[rev-vdW-DF2] Mo(OH)Cl4/Mo(321) (remark: some starts fell apart, so it may be short-lived): nearest-neighbour distance from adsorbate Mo to surface Mo = 2.63 Å, shortest Cl-Mo distance (adsorbate Cl, surface Mo) = 2.42 Å, shortest O-Mo distance (adsorbate O, surface Mo) = 2.19 Å, longest molybdenum-chlorine bond length in the adsorbate = 2.57 Å, d(Mo–O) in the adsorbate = 2.15 Å, d(O–H) in the adsorbate = 0.99 Å
[rev-vdW-DF2] Mo(CH3C(CH2)(CH3)N) adsorbed on Mo/N-terminated β-Mo2N(001): nearest-neighbour distance from adsorbate Mo to surface Mo = 2.60 Å, shortest C-Mo distance (adsorbate C, surface Mo) = 2.23 Å, shortest N-Mo distance (adsorbate N, surface Mo) = 2.03 Å, longest C-C bond length in the adsorbate = 1.55 Å, d(Mo–N) in the adsorbate = 1.89 Å, d(C–N) in the adsorbate = 1.48 Å